Simulation summary

r2SCAN+rVV10 predicts that CH5ClN6 (No. 14) has a nearest-neighbour bond length d(H–N) of 1.03 angstrom, a shortest N–N bond length of 1.28 angstrom, a nearest-neighbour bond length d(C–N) of 1.32 angstrom and a nearest-neighbour bond length d(H–Cl) of 2.01 angstrom.

r2SCAN predicts that Al2Mn2YC (No. 123) has a nearest-neighbour bond length d(Mn–C) of 2.01 angstrom, a shortest Al–Al bond length of 2.52 angstrom and a nearest-neighbour bond length d(Y–C) of 2.83 angstrom.